Computed values

formula	symmetry	system	functional	remark	result
tetragonal TiPd<sub>2</sub>Zn	P4/mmm	+3% biaxial strain in the (001) plane	PET-OMAD-S (machine-learned potential)	-	volume 15.1 Å³ per atom
orthorhombic ordered In<sub>0.75</sub>Ga<sub>0.25</sub>As<sub>0.25</sub>Sb<sub>0.75</sub>	Pmm2	-	LDA	doubtful: it includes the strain energy of another functional's geometry	formation energy from the elements -0.10 eV per atom
tetragonal Pb<sub>2</sub>Ga	I4/mmm	-	SCAN	doubtful: it includes the strain energy of another functional's geometry	formation energy from the elements 0.10 eV per atom
Li4CaN2	I41/amd	+2.4% biaxial strain in the (001) plane, other dimensions held	PBEsol	-	E<sub>strain</sub> 6.085 meV/atom; average in-plane stress (tensile positive) 3.443 GPa